DFT results

## one Zr adatom at the triangular-microfaceted B step of the Pd(111) surface
r²SCAN+rVV10 results
remark: this method missed its lab check on barriers; the adatom is metastable, as it's lower once it enters or rearranges the surface; the program warned about an electronic state; the slab's magnetism may be an artefact
migration barrier on the upper terrace, by hopping: 0.091 eV
step-descent barrier by hopping, from the upper step edge: 1.237 eV
ESB for a descending hop (descent transition state relative to terrace transition state): 1.254 eV
activation energy for step descent via the exchange mechanism, starting at the upper edge: 0.015 eV
Schwoebel barrier for exchange at the step edge (descent saddle less terrace saddle): 0.032 eV